Computed values

| Formula | Case | Method | Remark | Average bond distance between gold and ammine nitrogen [Å] | d_avg(Au–OH₂) [Å] | Total number of HBs donated to the outer solvating waters | Number of H-bonds accepted from outer-shell waters |
|---|---|---|---|---|---|---|---|
| triply charged cation [Au(NH3)2(H2O)2]³⁺ in water | square-planar coordination, spin singlet | B3LYP-D4/C-PCM with 12 explicit outer waters | a structure keeps a stray imaginary mode | 2.021 | 2.032 | 9 | 0.00 |